Calculated properties

| Formula | Space group | Functional | E_f [eV per atom] | experimental value |
|---|---|---|---|---|
| α-quartz GeO2 | P3121 | DFT-HSE06 | -1.7 | formation enthalpy = -555 kJ/mol (β, trigonal) |